formula & space group & system & measured & functional & remark & result \\
\hline
CaFe$_3$Al$_9$ & C2/m & - & - & r²SCAN & - & formation energy per atom -0.27 eV per atom \\
Pd3B & Pnma & - & - & r²SCAN & - & λ$_{ep}$⟨(ħω)²⟩ with the r²SCAN functional 200 meV²; Allen-Dynes logarithmic average frequency ω$_{ln}$ calculated with the r2SCAN functional 17.4 meV \\
Hg$_3$Se$_2$S & Cc & - & - & HSE06 & - & mean atomic volume 28.2 A^3/atom \\
V$_7$Zn & R-3m & - & - & r²SCAN & the magnetic order is undecided & site magnetic moment (max.) 0.55 Bohr magnetons; μ_0M_s 0.05 T; Fermi-level spin polarization magnitude 1 % \\
Sc$_3$Pd$_7$Si$_4$ & C2/m & gap: HSE06, wavelength: 193, period: 100, width: 30, height: 150 & - & Meep, on r2SCAN & - & 193 nm extinction ratio as a wire-grid polarizer 21.3 dB; transmission of the wire grid at 193 nm 28 % \\
Sc$_3$Hf$_5$N$_8$ & R-3m & - & - & r²SCAN & - & compression modulus 254 GPa \\
wurtzite-derived orthorhombic ZnSnN$_2$ & Pna2$_1$ & - & - & HSE06 & - & lattice thermal conductivity along the a axis at 300 K from the Boltzmann transport equation with HSE06 45.73 W/(m·K); lattice thermal conductivity along the b axis at 300 K from the Boltzmann transport equation with HSE06 44.31 W/(m·K); lattice part of the thermal conductivity parallel to c at 300 K (Boltzmann transport theory, HSE06 hybrid DFT) 47.87 W/(m·K); HSE06 BTE mean free path Λ$_{50}$ at 50% thermal conductivity accumulation at 300 K 263.5 nm; average isotopically pure lattice thermal conductivity at 300 K (BTE, HSE06) 52.95 W/(m·K); relative weight of the four-phonon channel in the scattering of phonons that carry heat, from HSE06-based Boltzmann transport at 300 K 4.8 % \\
EuGe2-type CaSi$_2$ & - & - & CaSi2 (Cc type, tetragonal): superconducting temperature = 1.58 K & anisotropic Eliashberg theory in r2SCAN & - & anisotropic Eliashberg T$_c$ (r2SCAN) 0.0 K \\